Calculated properties

Task: estimate the PET-OMat-S (machine-learned potential) result for a neutral Ti vacancy (V_Ti) (site 4 of 5) in NbTi5C2N4 (P3m1) (48-atom simulation cell, with respect to the elemental phases).
Answer: formation energy 3.50 eV

Q: What does LDA give for GaAg8Ca3 (Cm)?
A: The density of states within about 0.4 eV of the Fermi level is 0.441 states/eV per atom.

Task: estimate the r2SCAN result for Bi substituting for Sn (Bi_Sn) in Sn3LaBa4O12 (Im-3m) (1 of 6 replaced).
Answer: lattice constant a 8.553 Å, mean distance from the doped site to its 6 nearest neighbours 2.095 Å and change in volume per atom 0.572 %

Task: estimate the optB88-vdW result for AuCsSe2S (001) (C2/c) (thickness t = 14.1 Å) (remark: doubtful: it includes the strain energy of another functional's geometry).
Answer: surface energy 0.22 J/m2

Task: estimate the PBEsol+DMFT result for Mn5Si (10-10) (P-62m) (thickness t = 11.0 Å).
Answer: largest lasting moment of a d shell in the paramagnet 3.110 μB and largest instantaneous moment of a d shell 3.365 μB

Q: What does LDA give for Cu3AgNi (Cm)?
A: The computed band gap is 0.00 eV.

Task: estimate the PBEsol result for NaSr4B3N6 (Im-3m).
Answer: shear modulus (Hill average) 43.19 GPa, Young's modulus (Hill average) 109.6 GPa, elastic constant C11 160.2 GPa, elastic constant C12 38.13 GPa, elastic constant C44 34.17 GPa and Poisson's ratio (Hill average) 0.268

Q: What does PBEsol give for Ga substituting for In (Ga_In) in InPt6W (P4/mmm) (1 of 4 replaced)?
A: The substitution energy is -0.10 eV.

Task: estimate the PET-OMat-S (machine-learned potential) result for Au6Pd5Cr (Immm) (remark: not the ground state).
Answer: lowest optical phonon at the zone centre (negative if imaginary) 64.23 cm⁻¹

Q: What does PBEsol give for a (010) film of FeCoSi (about 7 Å thick, with Rh for the outermost Co)?
A: The magnetic moment is 0.89 μB/atom.

Q: What does HSE06 give for Cs3PS3 (R3m)?
A: The lattice constant a is 11.15 Å and the lattice constant c is 6.927 Å.

Q: What does r2SCAN+SOC give for MgBa2As2 (100) (Cmc21) (thickness t = 9.1 Å) (remark: doubtful: it includes the strain energy of another functional's geometry)?
A: The surface energy is 0.81 J/m2.

Task: estimate the HISS result for a (001)-cut slab of Ni2Co5 (~11 Å slab cut parallel to the {210} planes of the cubic parent structure) (remark: doubtful: the run may have ended in a false, metastable or unconverged electronic or spin state).
Answer: work function 4.21 eV

Task: estimate the r2SCAN result for SnNiSb (0001) (R-3m) (thickness t = 14.1 Å).
Answer: mean distance to the nearest neighbour 2.673 Å, distance between the film's outermost nuclei 12.32 Å and shortest distance between two atoms 2.570 Å

Task: estimate the SOGGA result for a neutral Mn-on-Sn antisite in Ba3MnSn2O9 (P-3m1) (30-atom cell, from the pure elements) (remark: doubtful: it includes the strain energy of another functional's geometry).
Answer: formation energy 0.91 eV

Q: What does r2SCAN give for Ga4Rh5Ti (101) (P4/mmm) (thickness t = 11.5 Å)?
A: The surface energy is 2.15 J/m2.

Task: estimate the r2SCAN result for Y5SbBi4 (I4/m).
Answer: volume 31.2 Å³/atom

Q: What does LDA give for CuO2 (R-3m)?
A: The density of states within about 0.2 eV of the Fermi level is 0.907 states/eV per atom and the mean Fermi velocity is 2.251 10⁵ m/s.

Task: estimate the r2SCAN+SOC result for a neutral Ti vacancy (site 1 of 2) in Ti3Ta2NbRu6 (I4/mmm) (24-atom cell, from the pure elements) (remark: doubtful: it includes the strain energy of another functional's geometry).
Answer: formation energy 1.84 eV

Q: What does r2SCAN give for Bi substituting for Mo (Bi_Mo) in MoP (P3m1) (1 of 18 replaced)?
A: The substitution energy is 6.14 eV.

Task: estimate the r2SCAN result for PdSrSb (I41md).
Answer: density of states within about 0.4 eV of the Fermi level 0.424 states/eV per atom

Task: estimate the LDA result for In3Ag8 (C2/m) (remark: doubtful: it includes the strain energy of another functional's geometry).
Answer: formation energy -0.05 eV/atom

Task: estimate the r2SCAN+rVV10 result for a Mn dopant on an Y site (17-fold site) in YSi3 (I4/mmm, #139) (1 in 8).
Answer: density of states within about 0.4 eV of the Fermi level 0.347 states/eV per atom, spin polarisation near the Fermi level -2.31 %, net spin moment of the cell 4.054 μB and largest spin moment on one atom 4.070 μB

Task: estimate the r2SCAN+D3(BJ)+SOC result for S substituting for Se (S_Se) in Hg3MgSe2Te2 (Cmm2) (1 of 8 replaced) (remark: doubtful: it includes the strain energy of another functional's geometry).
Answer: substitution energy -0.10 eV